formula  case  functional  remark  result
the gas-phase reaction MoF3Cl2 → MoF3Cl + Cl  -  a collision-limit estimate on PBE0-D3(BJ)  not checked against measurements  log10 k∞ (s⁻¹), upper bound, 200 °C -9.5; log10 k∞ (s⁻¹), upper bound, 300 °C -4.9; log10 k∞ (s⁻¹), upper bound, 400 °C -1.7
gas-phase reaction HfF3(OH) → HfF2(OH) + F  -  a collision-limit estimate on ωB97M-V//PBE0-D3(BJ)  not checked against measurements  log10 k∞ (s⁻¹), upper bound, 200 °C -56.1; log10 k∞ (s⁻¹), upper bound, 300 °C -43.4; log10 k∞ (s⁻¹), upper bound, 400 °C -34.4
gas-phase reaction [BiF3]2 → 2 BiF3  -  a collision-limit estimate on CCSD(T)//PBE0-D3(BJ)  not checked against measurements  log10 k∞ (s⁻¹), upper bound, 200 °C 8.9; log10 k∞ (s⁻¹), upper bound, 300 °C 10.5; log10 k∞ (s⁻¹), upper bound, 400 °C 11.6
gas-phase reaction Pd(CO)4 → Pd(CO)3 + CO  -  a collision-limit estimate on ωB97M(2)//PBE0-D3(BJ)  not checked against measurements  log10 k∞ (s⁻¹), upper bound, 200 °C 12.1
the gas-phase reaction AlCl → Al + Cl  -  a collision-limit estimate on ωB97M-V//PBE0-D3(BJ)  not checked against measurements  log10 k∞ (s⁻¹), upper bound, 200 °C -41.7; log10 k∞ (s⁻¹), upper bound, 300 °C -31.8; log10 k∞ (s⁻¹), upper bound, 400 °C -24.8
gas-phase reaction GaF3(PH3) → GaF3 + PH3  -  a collision-limit estimate on CCSD(T)//PBE0-D3(BJ)  not checked against measurements  log10 k∞ (s⁻¹), upper bound, 200 °C 7.6; log10 k∞ (s⁻¹), upper bound, 300 °C 9.2; log10 k∞ (s⁻¹), upper bound, 400 °C 10.4
gas-phase reaction Cu(hfac)2(SMe2) → Cu(hfac)2 + Me2S  hfac: hexafluoroacetylacetonato  a collision-limit estimate on ωB97M-V//PBE0-D3(BJ)  not checked against measurements  log10 k∞ (s⁻¹), upper bound, 200 °C 11.6; log10 k∞ (s⁻¹), upper bound, 300 °C 12.7
gas-phase reaction CuCp2 → CuCp + Cp  -  a collision-limit estimate on ωB97M(2)//PBE0-D3(BJ)  not checked against measurements  log10 k∞ (s⁻¹), upper bound, 200 °C -4.8; log10 k∞ (s⁻¹), upper bound, 300 °C -0.7; log10 k∞ (s⁻¹), upper bound, 400 °C 2.1
the gas-phase reaction Zn(Me-amd)2 → Zn(Me-amd) + Me-amd  Me-amd: N,N'-dimethylacetamidinato  a collision-limit estimate on PBE0-D3(BJ)  not checked against measurements  log10 k∞ (s⁻¹), upper bound, 200 °C -18.0; log10 k∞ (s⁻¹), upper bound, 300 °C -11.3; log10 k∞ (s⁻¹), upper bound, 400 °C -6.6
gas-phase reaction [TaI5]2 → 2 TaI5  -  a collision-limit estimate on ωB97M(2)//PBE0-D3(BJ)  not checked against measurements  log10 k∞ (s⁻¹), upper bound, 200 °C 10.7; log10 k∞ (s⁻¹), upper bound, 300 °C 12.4
gas-phase reaction GaMe2(OtBu) → GaMe2 + OtBu  -  a collision-limit estimate on PBE0-D3(BJ)  not checked against measurements  log10 k∞ (s⁻¹), upper bound, 200 °C -22.9; log10 k∞ (s⁻¹), upper bound, 300 °C -15.5; log10 k∞ (s⁻¹), upper bound, 400 °C -10.3
the gas-phase reaction SiEtF3 → SiEtF2 + F  -  a collision-limit estimate on ωB97M-V//PBE0-D3(BJ)  not checked against measurements  log10 k∞ (s⁻¹), upper bound, 200 °C -57.9; log10 k∞ (s⁻¹), upper bound, 300 °C -44.7; log10 k∞ (s⁻¹), upper bound, 400 °C -35.5
gas-phase reaction CoEt(CO)4 → CoEt(CO)3 + CO  -  a collision-limit estimate on ωB97M-V//PBE0-D3(BJ)  not checked against measurements  log10 k∞ (s⁻¹), upper bound, 200 °C 8.4; log10 k∞ (s⁻¹), upper bound, 300 °C 10.0; log10 k∞ (s⁻¹), upper bound, 400 °C 11.1
gas-phase reaction [GaH2Me]2 → 2 GaH2Me  -  a collision-limit estimate on ωB97M-V//PBE0-D3(BJ)  not checked against measurements  log10 k∞ (s⁻¹), upper bound, 200 °C 7.2; log10 k∞ (s⁻¹), upper bound, 300 °C 9.0; log10 k∞ (s⁻¹), upper bound, 400 °C 10.2
the gas-phase reaction ZrCl3(NSi2H6) → ZrCl3 + NSi2H6  NSi2H6: disilylamido  a collision-limit estimate on r2SCAN-D4//PBE0-D3(BJ)  not checked against measurements  log10 k∞ (s⁻¹), upper bound, 200 °C -28.0; log10 k∞ (s⁻¹), upper bound, 300 °C -19.7; log10 k∞ (s⁻¹), upper bound, 400 °C -13.9
gas-phase reaction [Ca(NEt2)2]2 → 2 Ca(NEt2)2  -  a collision-limit estimate on ωB97M(2)//PBE0-D3(BJ)  not checked against measurements  log10 k∞ (s⁻¹), upper bound, 200 °C -4.5; log10 k∞ (s⁻¹), upper bound, 300 °C -0.1; log10 k∞ (s⁻¹), upper bound, 400 °C 3.0
the gas-phase reaction [W(OEt)5]2 → 2 W(OEt)5  -  a collision-limit estimate on ωB97M-V//PBE0-D3(BJ)  not checked against measurements; a ground state's spin is unsure  log10 k∞ (s⁻¹), upper bound, 200 °C 3.5; log10 k∞ (s⁻¹), upper bound, 300 °C 6.6; log10 k∞ (s⁻¹), upper bound, 400 °C 8.8
gas-phase reaction AlH2(OtBu) → AlH2 + OtBu  -  a collision-limit estimate on CCSD(T)//PBE0-D3(BJ)  not checked against measurements  log10 k∞ (s⁻¹), upper bound, 200 °C -36.1; log10 k∞ (s⁻¹), upper bound, 300 °C -26.6; log10 k∞ (s⁻¹), upper bound, 400 °C -19.9
gas-phase reaction BMe2(O2CH) → BMe2 + O2CH  -  a collision-limit estimate on r2SCAN-D4//PBE0-D3(BJ)  not checked against measurements  log10 k∞ (s⁻¹), upper bound, 200 °C -34.4; log10 k∞ (s⁻¹), upper bound, 300 °C -24.8; log10 k∞ (s⁻¹), upper bound, 400 °C -18.1
gas-phase reaction Fe(iPr-fmd)3 → Fe(iPr-fmd)2 + iPr-fmd  iPr-fmd: N,N'-diisopropylformamidinato  a collision-limit estimate on ωB97M(2)//PBE0-D3(BJ)  not checked against measurements; a ground state's spin is unsure  log10 k∞ (s⁻¹), upper bound, 200 °C 1.8; log10 k∞ (s⁻¹), upper bound, 300 °C 5.4; log10 k∞ (s⁻¹), upper bound, 400 °C 7.8
gas-phase reaction AgCl(C2H4) → AgCl + C2H4  -  a collision-limit estimate on r2SCAN-D4//PBE0-D3(BJ)  not checked against measurements  log10 k∞ (s⁻¹), upper bound, 200 °C 2.8; log10 k∞ (s⁻¹), upper bound, 300 °C 5.3; log10 k∞ (s⁻¹), upper bound, 400 °C 7.0
gas-phase reaction Y(OSiMe3)3 → Y(OSiMe3)2 + OSiMe3  -  a collision-limit estimate on ωB97M-V//PBE0-D3(BJ)  not checked against measurements  log10 k∞ (s⁻¹), upper bound, 200 °C -41.9; log10 k∞ (s⁻¹), upper bound, 300 °C -31.4; log10 k∞ (s⁻¹), upper bound, 400 °C -24.0
gas-phase reaction GeCl3(NiPr2) → GeCl3 + NiPr2  -  a collision-limit estimate on CCSD(T)//PBE0-D3(BJ)  not checked against measurements  log10 k∞ (s⁻¹), upper bound, 200 °C -13.8; log10 k∞ (s⁻¹), upper bound, 300 °C -7.9; log10 k∞ (s⁻¹), upper bound, 400 °C -3.7
gas-phase reaction GeMe3(OtBu) → GeMe2(OtBu) + Me  -  a collision-limit estimate on CCSD(T)//PBE0-D3(BJ)  not checked against measurements  log10 k∞ (s⁻¹), upper bound, 200 °C -18.3; log10 k∞ (s⁻¹), upper bound, 300 °C -11.8; log10 k∞ (s⁻¹), upper bound, 400 °C -7.4
gas-phase reaction CoCl2(OH2) → CoCl2 + H2O  -  a collision-limit estimate on PBE0-D3(BJ)  not checked against measurements  log10 k∞ (s⁻¹), upper bound, 200 °C 8.5; log10 k∞ (s⁻¹), upper bound, 300 °C 9.7; log10 k∞ (s⁻¹), upper bound, 400 °C 10.6
gas-phase reaction ScCp2Me → ScCp2 + Me  -  a collision-limit estimate on ωB97M-V//PBE0-D3(BJ)  not checked against measurements  log10 k∞ (s⁻¹), upper bound, 200 °C -9.9; log10 k∞ (s⁻¹), upper bound, 300 °C -5.0; log10 k∞ (s⁻¹), upper bound, 400 °C -1.6
gas-phase reaction YCl2(NH2) → YCl2 + NH2  -  a collision-limit estimate on ωB97M(2)//PBE0-D3(BJ)  not checked against measurements  log10 k∞ (s⁻¹), upper bound, 200 °C -28.2; log10 k∞ (s⁻¹), upper bound, 300 °C -20.2; log10 k∞ (s⁻¹), upper bound, 400 °C -14.6
the gas-phase reaction SiCl3(NiPr2) → SiCl3 + NiPr2  -  a collision-limit estimate on ωB97M-V//PBE0-D3(BJ)  not checked against measurements  log10 k∞ (s⁻¹), upper bound, 200 °C -24.4; log10 k∞ (s⁻¹), upper bound, 300 °C -16.6; log10 k∞ (s⁻¹), upper bound, 400 °C -11.1
the gas-phase reaction Si(OH)3 → Si(OH)2 + OH  -  a collision-limit estimate on ωB97M-V//PBE0-D3(BJ)  not checked against measurements  log10 k∞ (s⁻¹), upper bound, 200 °C -17.6; log10 k∞ (s⁻¹), upper bound, 300 °C -11.6; log10 k∞ (s⁻¹), upper bound, 400 °C -7.4
gas-phase reaction [Mo(OEt)5]2 → 2 Mo(OEt)5  -  a collision-limit estimate on PBE0-D3(BJ)  not checked against measurements; a ground state's spin is unsure; at the collision or kT/h limit  log10 k∞ (s⁻¹), upper bound, 400 °C 13.1
the gas-phase reaction SeH → Se + H  -  a collision-limit estimate on ωB97M-V//PBE0-D3(BJ)  not checked against measurements  log10 k∞ (s⁻¹), upper bound, 200 °C -19.3; log10 k∞ (s⁻¹), upper bound, 300 °C -13.3; log10 k∞ (s⁻¹), upper bound, 400 °C -9.0
gas-phase reaction [Li(OiPr)]2 → 2 Li(OiPr)  -  a collision-limit estimate on ωB97M-V//PBE0-D3(BJ)  not checked against measurements  log10 k∞ (s⁻¹), upper bound, 200 °C -7.1; log10 k∞ (s⁻¹), upper bound, 300 °C -2.5; log10 k∞ (s⁻¹), upper bound, 400 °C 0.7